Computed values

Q: What does r2SCAN give for Mo substituting for Si at the coincidence interface of tetragonal MoSi2(110) with Si-terminated 3C-SiC(111) (one antisite in an interface area of 0.71 nm², surface-cell ratio 4:9, relative rotation 0.1°, mismatch accommodated in SiC (-2%, -2.3%)) (remark: not checked against measurements; an idealized interface, with no sites tried inside the SiC; includes a transfer of charge that parted faces wouldn't have)?
A: The free-surface segregation energy from a substitutional site in bulk MoSi2 (negative if bound) (antisite atom on the SiC fracture surface) is -1.36 eV.

Task: estimate the r2SCAN result for P substituting for Mo at the coincidence interface of tetragonal MoSi2(110) with Ta-terminated WC-type TaN(0001) (solute coverage 1 atom per 0.71 nm², 4:9 coincidence cell, 0.1° rotation, TaN strained 2.8% and 2.5%) (remark: not checked against measurements; an idealized interface, with no sites tried inside the TaN; the host has moments that may be an artifact; the conductor would break within itself first).
Answer: free-surface segregation energy from a substitutional site in bulk MoSi2 (negative if bound) (solute on the MoSi2 fracture surface) -4.48 eV

Q: What does r2SCAN give for S substituting for Mo at the tetragonal MoSi2(110)/Ti-terminated TiN(111) coincidence interface (solute coverage 1 atom per 0.71 nm², 4:9 coincidence cell, 0.1° rotation, TiN strained 0.9% and 0.6%) (remark: not checked against measurements; an idealized interface, with no sites tried inside the TiN; the conductor would break within itself first)?
A: The free-surface segregation energy from a substitutional site in bulk MoSi2 (negative if bound) (solute on the TiN fracture surface) is -7.73 eV.

Q: What does r2SCAN give for S substituting for Si at the coincidence interface of tetragonal MoSi2(110) with Ru(0001) (interfacial solute density of one atom per 1.24 nm², 7:19 surface cells in coincidence at 4.2°, ruthenium layer strained by 1.6% and 1.3%) (remark: not checked against measurements; an idealized interface, with no sites tried inside the Ru; the conductor would break within itself first)?
A: The free-surface segregation energy from a substitutional site in bulk MoSi2 (negative if bound) (solute on the Ru fracture surface) is -3.30 eV.

Q: What does r2SCAN give for Cl substituting for Mo at the coincidence interface of tetragonal MoSi2(110) with N-terminated wurtzite AlN(000-1) (solute coverage 1 atom per 0.71 nm², 4:9 coincidence cell, 0.1° rotation, AlN strained -2.8% and -3.1%) (remark: not checked against measurements; an idealized interface, with no sites tried inside the AlN; the conductor would break within itself first; the fracture surfaces are metastable)?
A: The free-surface segregation energy from a substitutional site in bulk MoSi2 (negative if bound) (solute on the MoSi2 fracture surface) is -10.19 eV.

Task: estimate the r2SCAN result for As substituting for Si at the coincidence interface of tetragonal MoSi2(110) with β-Si3N4(0001) (one solute atom per 0.53 nm², matched at 3:1 surface cells, rotated by 29.9°, Si3N4 strained by 3.1% and 2.8%) (remark: not checked against measurements; an idealized interface, with no sites tried inside the Si3N4; the fracture surfaces are metastable).
Answer: free-surface segregation energy from a substitutional site in bulk MoSi2 (negative if bound) (solute on the MoSi2 fracture surface) -0.86 eV